DFT results

Crystal & Space group & Method & Remark & Mixing energy relative to W$_{2}$Al and W$_{2}$C in the I4/mcm structure [meV/atom] \\
\hline
W$_{8}$AlC$_{3}$ & P422 & rev-vdW-DF2 & doubtful: it includes the strain energy of another functional's geometry & 73.28 \\